Computed values

crystal; symmetry; system; functional; work function [eV]
inverse Heusler Fe2NiGa; -; (110) surface; r²SCAN; 4.82
Ti3O2; R-3c; (10-14) surface; r²SCAN; 2.98
ZrBeSi; P6_3/mmc; (11-24) surface; PBEsol; 4.22
Ti2Ga5; P4/mbm; (110) surface; r²SCAN; 4.56
LaScSi3; Cmcm; (111) surface; r2SCAN+rVV10; 3.73
Ba2PtZn; P6_3/mmc; (0001) surface; r2SCAN+rVV10; 2.53
Pd2BiPo; P-6m2; (11-22) surface; r2SCAN+rVV10; 4.33
CaCu2Si; P63/mmc; (10-13) surface; r²SCAN; 3.67